First-principles data

## bare GaAs(110) surface, surface Ga atom (bonded to 3 As, and to N of the adsorbate; 0.2 Å below the adsorbate-free surface's top heavy atom) beside the adsorbed product of the step N2H4 → NHNH2* + H* (N2H4 dissociates at a bond to H), areal coverage of 0.74 per square nanometer
PBEsol ΔSCF on r²SCAN+rVV10 geometries results
remark: its lab check passed, but had no case like this; its calibration, in a metal, may not carry over; the product may have lower forms
core-level Ga 2p3/2 binding energy (from the vacuum level of the adsorbate-free surface, calibrated to one measured line): 1121.61 eV

## bare GaN(10-10), surface Ga atom (bonded to 3 N, and to Cl of the adsorbate; 0.1 Å below the adsorbate-free surface's top heavy atom; one of 2 alike) beside intact adsorbed ZrCl4, coverage 1.01 per nm²
r²SCAN ΔSCF on r²SCAN+rVV10 geometries results
remark: its lab check passed, but had no case like this; its calibration, in a metal, may not carry over
core-level Ga 2p3/2 binding energy (from the vacuum level of the adsorbate-free surface, calibrated to one measured line): 1122.55 eV